When Mo<sub>3</sub>TiGe<sub>8</sub> (space group Pm) (-3% strain applied along the [100] axis) is calculated with DFT (PBEsol), the lattice constant a is 6.179 Å, the lattice constant b is 3.454 Å, the lattice constant c is 8.688 Å, the density is 8.211 g/cm³, the mean distance to the nearest neighbour is 2.576 Å and the shortest distance from Mo to its first shell of neighbours is 2.555 Å.
We ran MACE-MPA-0 (machine-learned potential) on LuFeBC (space group P4mm) and found that its elastic constant C11 is 181.1 GPa, its elastic constant C12 is 73.71 GPa, its elastic constant C13 is 81.87 GPa, its elastic constant C33 is 199.9 GPa and its elastic constant C44 is -80.60 GPa.